Simulation summary

Formula, System, Theory, Remark, Result
Si(111) surface with every top-layer Si atom singly H-terminated, "reaction Si-H* + MoO2Cl2 → Si-MoO2Cl* + HCl (ligand exchange on a hydrogen-ended surface), cell cross-section 1.15 nm² parallel to the surface", HSE06-D3(BJ)//r2SCAN+rVV10 with a CCSD(T) cluster correction, not checked against measurements, "activation barrier (from the adsorbed state) 1.48 eV; reverse barrier (from the adsorbed products) 0.94 eV; overall barrier (largest rise from any state to a later one, desorption included) 1.48 eV"
amorphous SiO2 surface bearing 4.1 OH groups per nm², "reaction O-SiHMe(OEt)* + H2O → O-SiHMe(OH)* + EtOH (co-reactant's ligand exchange; following O-H* + SiHMe(OEt)2 → O-SiHMe(OEt)* + EtOH; the grafted Si is bonded to one O of the surface), cell cross-section 1.45 nm² parallel to the surface", ωB97M-V//r2SCAN+rVV10, r2SCAN+rVV10 missed its lab check on barriers; one patch of a glass that a learned potential made, activation barrier (from the adsorbed state) 1.06 eV; transition-state energy (relative to the separated reactants) 0.62 eV; reverse barrier (from the adsorbed products) 0.77 eV